- MgSi₂O₅ [Cmcm]: GGA-PBEsol cell volume per atom 9.5 Å^3/atom